With DFT (PBE), we obtain for Bi5Sb3Te3Se3 [#8] an E_mix (ref. Bi8Te3Se3 and Sb8Te3Se3, both C2/m) of 14.28 meV per atom.